Simulation summary

Within HSE06 ΔSCF on r²SCAN geometries, an In atom (neighbours O at 2.06, 2.07, 2.14, 2.15, 2.37 and 2.45 Å; nearest metal Ga at 2.97 Å) in amorphous oxide with a metal composition of In:Ga:Zn = 2:2:1 (defect-free quenched configuration #6) (remark: not checked against measurements; a learned potential made the glass) is found to have an In 3d core-level shift (CLS) from the mean In binding energy in the pristine film of -0.09 eV.

Within r²SCAN ΔSCF, an In atom (neighbours O at 2.06, 2.08, 2.08, 2.19 and 2.52 Å; nearest metal In at 3.01 Å; 2.3 Å from the defect) at an O vacancy (charge +2; the missing O was bonded to 1 In and 3 Zn; nearest metals Zn at 2.2 Å, In at 2.3 Å, Zn at 2.5 Å, Zn at 2.5 Å and Zn at 3.4 Å) in amorphous oxide with a metal composition of In:Ga:Zn = 3:1:2 (remark: not checked against measurements; a learned potential made the glass; without the cell's charged background, about 0.2 eV higher per unit of positive charge) is found to have an In 3d core-level shift (CLS) from the mean In binding energy in the pristine film of 0.73 eV.

An In atom (with a share of the trapped electrons; neighbours O at 2.12, 2.14, 2.27 and 2.44 Å; nearest metal In at 2.81 Å; 1.73 Å from the defect) at an O vacancy (charge 0; the missing O was bonded to 2 In and 1 Zn; nearest metals In at 1.7 Å, In at 2.0 Å, Zn at 2.6 Å, Ga at 3.4 Å and Ga at 3.7 Å) in am-InGaZnO₄ was studied in r²SCAN ΔSCF (remark: not checked against measurements; a learned potential made the glass), where its In 3d core-level shift (CLS) from the mean In binding energy in the pristine film equals -0.19 eV.

Within LAK ΔSCF on r²SCAN geometries, the metal atom (of those within 4 Å) whose 1s level changes most at an O vacancy (charge +2) in amorphous In-Zn mixed oxide with a molar In-to-Zn ratio of 1:1 (remark: not checked against measurements; a learned potential made the glass; without the cell's charged background, about 0.2 eV higher per unit of positive charge; some sites aren't minima in HSE06; some sites include a lasting rearrangement of the glass) is found to have an In 3d ⟨ΔEb⟩ over 7 In sites (zero at the mean In binding energy of the film without defects) of 0.10 eV, a lower end of the range of In 3d binding-energy shifts ΔEb at 7 In sites (zero at the In mean of the film without defects) of -0.26 eV and a shift in In 3d core-electron binding energy (ΔCEBE) from the In average of the film without defects, maximum of 7 indium sites of 0.35 eV.

Within r²SCAN ΔSCF, an In atom (neighbours O at 2.04, 2.22, 2.23, 2.32 and 2.43 Å; H at 1.80 Å; nearest metal Ga at 2.93 Å; 1.8 Å from the defect) at an O vacancy holding one H (charge +1; as H on metal; the missing O was bonded to 2 In and 1 Zn; nearest metals In at 1.8 Å, Zn at 1.9 Å, In at 2.1 Å, In at 3.3 Å and Zn at 3.4 Å) in amorphous oxide with a metal composition of In:Ga:Zn = 3:1:1 (remark: not checked against measurements; a learned potential made the glass; includes a lasting rearrangement of the glass; without the cell's charged background, about 0.2 eV higher per unit of positive charge) is found to have an In 3d core-level shift (CLS) from the mean In binding energy in the pristine film of 0.12 eV.

Within LAK ΔSCF on r²SCAN geometries, an In atom (neighbours O at 2.14, 2.14, 2.15, 2.20, 2.24 and 2.41 Å; nearest metal In at 3.34 Å) in amorphous In2O3 (defect-free, quenched sample 4) (remark: not checked against measurements; a learned potential made the glass) is found to have an In 3d core-level shift (CLS) from the mean In binding energy in the pristine film of -0.14 eV.

An In atom (neighbours O at 2.11, 2.14, 2.21, 2.25 and 2.27 Å; H at 2.00 Å; nearest metal Ga at 3.19 Å; 2.0 Å from the defect) at interstitial H (charge -1; as H on metal; nearest metals In at 2.0 Å, In at 2.1 Å, In at 2.3 Å, Zn at 2.8 Å and Ga at 3.4 Å) in amorphous oxide with a metal composition of In:Ga:Zn = 5:1:3 was studied in LAK ΔSCF on r²SCAN geometries (remark: not checked against measurements; a learned potential made the glass; usually not the lowest form at this charge; without the cell's charged background, about 0.2 eV higher per unit of positive charge), where its In 3d core-level shift (CLS) from the mean In binding energy in the pristine film equals 0.02 eV.

Within r²SCAN ΔSCF, an In atom (with a share of the trapped electrons; neighbours O at 2.15, 2.21, 2.24, 2.27 and 2.42 Å; nearest metal In at 3.20 Å; 1.81 Å from the defect) at an O vacancy (charge 0; the missing O was bonded to 3 In; nearest metals In at 1.8 Å, In at 1.8 Å, In at 3.0 Å, In at 3.2 Å and In at 3.5 Å) in amorphous oxide with a metal composition of In:Ga:Zn = 10:1:1 (remark: not checked against measurements; a learned potential made the glass) is found to have an In 3d core-level shift (CLS) from the mean In binding energy in the pristine film of -0.24 eV.

An In atom (with a share of the trapped electrons; neighbours O at 2.04, 2.18, 2.19 and 2.50 Å; nearest metal Ga at 2.94 Å; 4.62 Å from the defect) at an O vacancy holding one H (charge -1; as H on metal; the missing O was bonded to 2 In and 2 Ga; nearest metals In at 2.0 Å, In at 2.3 Å, Ga at 2.3 Å, Ga at 2.3 Å and In at 2.9 Å) in amorphous oxide with a metal composition of In:Ga:Zn = 3:2:1 was studied in r²SCAN ΔSCF (remark: not checked against measurements; a learned potential made the glass; it may ionize in a larger cell; metals trap two of the electrons, and in HSE06 such forms are almost never as stable as charge +1; without the cell's charged background, about 0.2 eV higher per unit of positive charge), where its In 3d core-level shift (CLS) from the mean In binding energy in the pristine film equals -0.92 eV.

Within HSE06 ΔSCF on r²SCAN geometries, an In atom (neighbours O at 2.12, 2.13, 2.16, 2.18 and 2.34 Å; H at 1.98 Å; nearest metal In at 3.16 Å; 1.98 Å from the defect) at interstitial H (charge -1; as H on metal; nearest metals In at 2.0 Å, In at 2.0 Å, In at 2.7 Å, In at 3.1 Å and In at 3.2 Å) in amorphous In-Zn mixed oxide with a molar In-to-Zn ratio of 5:1 (remark: not checked against measurements; a learned potential made the glass; usually not the lowest form at this charge; includes a lasting rearrangement of the glass; without the cell's charged background, about 0.2 eV higher per unit of positive charge) is found to have an In 3d core-level shift (CLS) from the mean In binding energy in the pristine film of 0.09 eV.

Ge on the P site in InP (charge -1, atom: In with 1 Ge at 2.55 Å and 3 P at 2.58 Å, 2.5 Å from the defect) was studied in HSE06 ΔSCF on r²SCAN geometries (remark: such values missed their lab check, which had only other elements; one k-point can split like atoms by about 0.3 eV), where its In 3d BE shift vs. pristine crystal equals -0.63 eV.

An In atom (neighbours O at 2.01, 2.08 and 2.08 Å; H at 1.83 Å; nearest metal Ga at 3.17 Å; 1.83 Å from the defect) at an O vacancy holding one H (charge -1; as H on metal; the missing O was bonded to 2 In and 2 Zn; nearest metals In at 2.1 Å, Zn at 2.2 Å, Zn at 2.3 Å, In at 2.4 Å and In at 2.8 Å) in amorphous oxide with a metal composition of In:Ga:Zn = 4:2:3 was studied in r²SCAN ΔSCF (remark: not checked against measurements; a learned potential made the glass; it may ionize in a larger cell; metals trap two of the electrons, and in HSE06 such forms are almost never as stable as charge +1; without the cell's charged background, about 0.2 eV higher per unit of positive charge), where its In 3d core-level shift (CLS) from the mean In binding energy in the pristine film equals 0.53 eV.

An In atom (bonded to 5 O at 2.04 to 2.19 Å; 3.1 Å from the defect's centre; 3.4 Å into the amorphous InGa3Zn2O8 from the interface) at C on O's site with added H (charge +4; spin moment 1 μB; 1.0 Å into the amorphous InGa3Zn2O8 from the interface) in a stack of amorphous InGa₃Zn₂O₈ with an amorphous HfO₂ overlayer was studied in PBEsol ΔSCF on HSE06 geometries (remark: atoms' shifts narrowly missed their lab check; one small model of the interface; the mean of any spin-split line; includes a wider rearrangement of the stack; atoms move off their sites; a lower structure may be missing), where its ΔEB(In 3d) relative to the same atom in the defect-free system equals 0.55 eV.

Within LAK ΔSCF on r²SCAN geometries, an In atom (neighbours O at 2.03, 2.04, 2.14, 2.24 and 2.34 Å; nearest metal Ga at 3.03 Å) in amorphous oxide with a metal composition of In:Ga:Zn = 2:1:1 (defect-free quenched configuration #6) (remark: not checked against measurements; a learned potential made the glass) is found to have an In 3d core-level shift (CLS) from the mean In binding energy in the pristine film of -0.01 eV.

An In atom (bonded to 4 O at 2.05 to 2.18 Å and 1 N at 2.19 Å; bonded to the added N; 1.0 Å into the amorphous InGaZnO4 from the interface) at an O vacancy with added N (charge +2; spin moment 1 μB; 2.6 Å into the amorphous InGaZnO4 from the interface) in a stack of amorphous InGaZnO₄ with an amorphous Al₂O₃ overlayer was studied in r²SCAN ΔSCF on HSE06 geometries (remark: atoms' shifts narrowly missed their lab check; one small model of the interface; the mean of any spin-split line; includes a wider rearrangement of the stack; atoms move off their sites), where its In 3d XPS peak shift toward higher binding energy from the average position inside the amorphous InGaZnO₄ before the defect is introduced equals 0.53 eV.

An In atom (with a share of the trapped electrons; neighbours O at 2.06, 2.13, 2.23 and 2.27 Å; nearest metal In at 2.71 Å; 2.03 Å from the defect) at an O vacancy holding one H (charge -1; as H on metal; the missing O was bonded to 2 In and 1 Ga; nearest metals In at 2.0 Å, In at 2.0 Å, In at 3.4 Å, In at 3.4 Å and In at 3.5 Å) in amorphous In-Ga oxide (In:Ga = 3:1) was studied in r²SCAN ΔSCF (remark: not checked against measurements; a learned potential made the glass; metals trap two of the electrons, and in HSE06 such forms are almost never as stable as charge +1; without the cell's charged background, about 0.2 eV higher per unit of positive charge), where its In 3d core-level shift (CLS) from the mean In binding energy in the pristine film equals -0.25 eV.

Within r²SCAN ΔSCF, an In atom (neighbours O at 2.11, 2.20, 2.22, 2.22 and 2.32 Å; H at 1.94 Å; nearest metal Ga at 3.06 Å; 1.94 Å from the defect) at an O vacancy holding one H (charge +1; as H on metal; the missing O was bonded to 3 In and 1 Ga; nearest metals In at 2.1 Å, Ga at 2.1 Å, In at 2.4 Å, In at 2.6 Å and In at 3.3 Å) in amorphous In-Ga mixed oxide with a molar In-to-Ga ratio of 2:1 (remark: not checked against measurements; a learned potential made the glass; without the cell's charged background, about 0.2 eV higher per unit of positive charge) is found to have an In 3d core-level shift (CLS) from the mean In binding energy in the pristine film of 0.44 eV.

Within LAK ΔSCF on r²SCAN geometries, an In atom (with a share of the trapped electrons; neighbours O at 2.15, 2.18, 2.19 and 2.28 Å; nearest metal In at 2.81 Å; 3.21 Å from the defect) at interstitial H (charge -1; as a hydroxyl; nearest metals Ga at 2.3 Å, In at 2.4 Å, In at 2.6 Å, Zn at 2.7 Å and In at 2.7 Å) in amorphous oxide with a metal composition of In:Ga:Zn = 4:1:1 (remark: not checked against measurements; a learned potential made the glass; metals trap two of the electrons, and in HSE06 such forms are almost never as stable as charge +1; without the cell's charged background, about 0.2 eV higher per unit of positive charge) is found to have an In 3d core-level shift (CLS) from the mean In binding energy in the pristine film of -0.28 eV.

Within HSE06 ΔSCF on r²SCAN geometries, an In atom (with a share of the trapped electrons; neighbours O at 2.08, 2.14, 2.19 and 2.21 Å; nearest metal In at 2.93 Å; 2.53 Å from the defect) at interstitial H (charge -1; as a hydroxyl; nearest metals Ga at 2.3 Å, In at 2.5 Å, In at 2.7 Å, In at 2.7 Å and In at 2.9 Å) in amorphous In-Ga mixed oxide with a molar In-to-Ga ratio of 1:1 (remark: not checked against measurements; a learned potential made the glass; metals trap two of the electrons, and in HSE06 such forms are almost never as stable as charge +1; without the cell's charged background, about 0.2 eV higher per unit of positive charge) is found to have an In 3d core-level shift (CLS) from the mean In binding energy in the pristine film of -0.50 eV.

An In atom (with a share of the trapped electrons; neighbours O at 2.17, 2.20, 2.38 and 2.52 Å; nearest metal Zn at 2.80 Å; 1.74 Å from the defect) at an O vacancy (charge 0; the missing O was bonded to 1 In, 1 Ga and 2 Zn; nearest metals Zn at 1.7 Å, In at 1.7 Å, Ga at 2.0 Å, Zn at 2.4 Å and Zn at 3.5 Å) in amorphous In-Ga-Zn oxide (In:Ga:Zn = 2:1:3) was studied in HSE06 ΔSCF on r²SCAN geometries (remark: not checked against measurements; a learned potential made the glass; it may ionize in a larger cell; includes a lasting rearrangement of the glass), where its In 3d core-level shift (CLS) from the mean In binding energy in the pristine film equals -0.61 eV.

Within HSE06 ΔSCF on r²SCAN geometries, an In atom (with a share of the trapped electrons; neighbours O at 2.16, 2.16 and 2.28 Å; nearest metal Zn at 2.73 Å; 3.01 Å from the defect) at interstitial H (charge -1; as a hydroxyl; nearest metals In at 2.6 Å, Zn at 2.7 Å, In at 2.8 Å, Zn at 2.8 Å and Zn at 2.9 Å) in amorphous In-Zn oxide (In:Zn = 1:2) (remark: not checked against measurements; a learned potential made the glass; metals trap two of the electrons, and in HSE06 such forms are almost never as stable as charge +1; includes a lasting rearrangement of the glass; without the cell's charged background, about 0.2 eV higher per unit of positive charge) is found to have an In 3d core-level shift (CLS) from the mean In binding energy in the pristine film of 0.27 eV.

Within LAK ΔSCF on r²SCAN geometries, an In atom (neighbours O at 2.01, 2.10, 2.11 and 2.15 Å; nearest metal In at 3.33 Å; 2.13 Å from the defect) at an O vacancy (charge +2; the missing O was bonded to 3 In; nearest metals In at 2.1 Å, In at 2.6 Å, In at 3.4 Å, In at 3.5 Å and In at 3.5 Å) in amorphous In-Zn oxide (In:Zn = 2:1) (remark: not checked against measurements; a learned potential made the glass; without the cell's charged background, about 0.2 eV higher per unit of positive charge) is found to have an In 3d core-level shift (CLS) from the mean In binding energy in the pristine film of 0.35 eV.

An In atom (with a share of the trapped electrons; neighbours O at 2.09, 2.12, 2.19 and 2.25 Å; nearest metal Zn at 3.02 Å; 2.27 Å from the defect) at an O vacancy (charge 0; the missing O was bonded to 2 In and 2 Zn; nearest metals Zn at 2.1 Å, In at 2.3 Å, Zn at 2.3 Å, In at 2.5 Å and Zn at 2.9 Å) in amorphous oxide with a metal composition of In:Ga:Zn = 5:1:6 was studied in r²SCAN ΔSCF (remark: not checked against measurements; a learned potential made the glass; it may ionize in a larger cell), where its In 3d core-level shift (CLS) from the mean In binding energy in the pristine film equals -0.68 eV.

Within LAK ΔSCF on r²SCAN geometries, an In atom (neighbours O at 2.14, 2.18, 2.19, 2.21, 2.24 and 2.62 Å; nearest metal Zn at 3.14 Å) in amorphous In-Zn mixed oxide with a molar In-to-Zn ratio of 1:3 (defect-free quenched configuration #2) (remark: not checked against measurements; a learned potential made the glass) is found to have an In 3d core-level shift (CLS) from the mean In binding energy in the pristine film of 0.14 eV.

An In atom (bonded to 5 O at 2.08 to 2.20 Å; 2.2 Å from the defect's centre; 2.4 Å into the amorphous In3GaZn2O8 from the interface) at an O vacancy (charge 0; 1.6 Å into the amorphous In3GaZn2O8 from the interface) in a stack of amorphous In₃GaZn₂O₈ with an amorphous HfO₂ overlayer was studied in PBEsol ΔSCF on HSE06 geometries (remark: atoms' shifts narrowly missed their lab check; one small model of the interface), where its ΔEB(In 3d) relative to the same atom in the defect-free system equals -0.04 eV, its contribution of initial-state effects to the indium 3d XPS shift compared with the same atom without the defect equals 0.44 eV and its ΔEB^final(In 3d), screening term only, vs. the same atom without the defect equals -0.48 eV.

Within r²SCAN ΔSCF, an In atom (neighbours O at 2.09, 2.10, 2.11, 2.17 and 2.18 Å; nearest metal Zn at 2.89 Å) in amorphous In-Ga-Zn oxide (In:Ga:Zn = 1:3:2) (defect-free, quenched sample 4) (remark: not checked against measurements; a learned potential made the glass) is found to have an In 3d core-level shift (CLS) from the mean In binding energy in the pristine film of -0.20 eV.